Q: What does HSE06-D3(BJ)//r2SCAN+rVV10 with a ωB97M-V cluster correction give for the etch step (*Ge)2GeBr2 + Br(g) → (*Ge)GeBr3 + *Ge• (Br• breaking the Ge-Ge back bond; once the site has reacted with 1 Br2) on Ge(100)(2×1)-Br, one Br atop each dimer atom (1.28 nm² surface cell) (remark: r2SCAN+rVV10 missed its lab check on barriers; includes the strain of a crowded layer; its electronic state is in doubt; one ligand starts as a bridge to another atom; other bonds change too; semilocal DFT tends to lower or remove radicals' barriers; without the halogen atom's spin-orbit coupling)?
A: The saddle-point energy relative to the separated reactants is 0.30 eV.